Simulation summary

crystal  symmetry  method  optical absorption edge at 1 μm⁻¹ (direct transitions only) [eV]  calculated absorption onset energy minus bandgap [eV]  optical absorption edge at 10 μm⁻¹ (direct transitions only) [eV]  α_dir(589 nm) [per μm]  theoretical maximum power conversion efficiency of a 0.5 μm thick solar cell from direct absorption [%]
Ge2SiS6  No. 72  r2SCAN shifted to the HSE06 gap  3.12  0.40  3.72  0.00  2.9
Na3Ca2PuO6 (sodium calcium plutonium oxide)  No. 12  r2SCAN shifted to the HSE06 gap  3.64  0.49  5.37  0.00  0.6
AgGeCl3  R3c  r2SCAN+rVV10 shifted to the HSE06 gap  4.11  0.12  4.34  0.00  0.0
Ca2SF2  P-3m1  r2SCAN shifted to the HSE06 gap  5.44  0.67  5.51  0.00  0.0
NaTlSiF6  No. 149  r2SCAN shifted to the HSE06 gap  6.87  0.17  6.91  0.00  0.0
Li2U3O7(PO4)2  I41/amd  r2SCAN shifted to the HSE06 gap  4.67  0.20  4.78  0.00  0.0
Na2LiVF6 (sodium lithium vanadium fluoride)  No. 14  r2SCAN+U shifted to the HSE06 gap  6.06  2.42  7.39  0.00  0.2
Fr2PoBr4Cl2  No. 139  r2SCAN+rVV10 shifted to the HSE06 gap  3.68  0.35  3.75  0.00  0.6
KCaUBr6  P-31c  r2SCAN+U shifted to the HSE06 gap  3.27  0.01  3.57  0.00  2.2
Gd3ONSe2  No. 12  r2SCAN shifted to the HSE06 gap  2.93  0.16  3.52  0.00  5.2
Li3RhF6 (lithium rhodium fluoride)  No. 148  r2SCAN shifted to the HSE06 gap  4.76  0.08  7.82  0.00  0.0
CsOH  Pnma  r2SCAN shifted to the HSE06 gap  5.54  0.12  6.34  0.00  0.0